Computed values

| compound | symmetry | theory | lowest plasmon energy for the most conductive or the average polarisation [eV] |
|---|---|---|---|
| Li2MgBi2 | P-3m1, #164 | r²SCAN+rVV10, for the best-conducting or the mean polarisation | 10.78 |